crystal; symmetry; functional; result
orthorhombic AlB3P4; Imm2, no. 44; rev-vdW-DF2; formation energy 0.08 eV/atom
tetragonal ordered Zr0.5Ti0.5O2; I-4m2, no. 119; DFT-PBEsol; volume 12.7 Å³/atom